DFT results

1. HfSc3Mg2 (space group P4/mmm), Cu substitutional on Mg, substitution level 1/8: DFT (r2SCAN) substitutional energy 0.3 eV